Simulation summary

Compound  Symmetry  System  Theory  Volume [Å³/atom]
K4Te3Se  Pm  -  DFT (r2SCAN)  35
Al2InGaN4  C2/m, no. 12  +1.5% uniaxial strain parallel to [001]  DFT (r2SCAN)  10